Simulation summary

Within r2SCAN, hexagonal Ti6BSe2 (space group P-62m) is found to have a resistivity times mean free path along worst axis of 28.0 ×10⁻¹⁶ Ω m². Within r2SCAN, hexagonal Cu2Th (space group P6/mmm) is found to have a resistivity times mean free path along worst axis of 18.2 ×10⁻¹⁶ Ω m². Within r2SCAN, tetragonal Ni7TaP2 (space group I4/mmm) is found to have a resistivity times mean free path along worst axis of 31.2 ×10⁻¹⁶ Ω m². Within r2SCAN, orthorhombic Ru3La2Si5 (space group Ibam) is found to have a resistivity times mean free path along worst axis of 68.3 ×10⁻¹⁶ Ω m².